Compound, Symmetry, Theory, Remark, E_form [eV per atom]
Y2Zr3Zn2, R3m, r2SCAN+SOC, doubtful: it includes the strain energy of another functional's geometry, -0.18
CuFeSb, P4/nmm, optB86b-vdW, doubtful: it includes the strain energy of another functional's geometry, 0.04
FrRbK₂OBr₂, I4mm, SCAN+rVV10, -, -1.75
WRu2Co, P4/mmm, PET-OMat-S (machine-learned potential), -, -0.02